Simulation summary

[DFT-r2SCAN] bixbyite In2O3 (Ia-3), W on In's site next to interstitial O, charge +3, on the In site with 6 O at 2.13 to 2.23 Å (remark: such values missed their lab check, which had only other elements): In 3d binding energy shift relative to defect-free bulk in the initial-state approximation (single atom 3.1 Å from the defect centre) = 1.27 eV, In 3d binding energy shift relative to defect-free bulk in the initial-state approximation (single atom 3.2 Å from the defect centre) = 0.92 eV, In 3d binding energy shift relative to defect-free bulk in the initial-state approximation (single atom 3.4 Å from the defect centre) = 1.09 eV, initial-state In 3d core-level binding-energy shift relative to the perfect crystal (single atom 3.9 Å from the defect center, lower value of the 2 inequivalent sites at that distance) = 1.10 eV, In 3d BE shift vs. defect-free bulk in the initial-state approximation (single atom 3.9 Å from the defect centre, higher-valued of 2 environments at this distance) = 1.30 eV
[DFT-r2SCAN] monoclinic indium gallium zinc oxide (InGaZnO4) (P2/m), In_Zn, net charge +1, row-wise ordering of Ga and Zn atoms (remark: such values missed their lab check, which had only other elements): In 3d binding energy shift relative to defect-free bulk in the initial-state approximation (single atom 0.0 Å from the defect centre) = 0.69 eV, initial-state Ga 2p core-level shift (CLS) in binding energy vs. pristine bulk, mean over 2 atoms 3.2 Å from the defect centre = 0.52 eV, Zn 2p binding energy shift relative to defect-free bulk in the initial-state approximation (single atom 3.3 Å from the defect centre) = 0.54 eV, initial-state Ga 2p core-level shift (CLS) in binding energy vs. pristine bulk, mean over 4 atoms 3.4 Å from the defect centre = 0.37 eV, initial-state Zn 2p core-level shift (CLS) in binding energy vs. pristine bulk, mean over 2 atoms 3.4 Å from the defect centre = 0.37 eV, In 3d binding energy shift relative to defect-free bulk in the initial-state approximation (single atom 3.6 Å from the defect centre) = 0.33 eV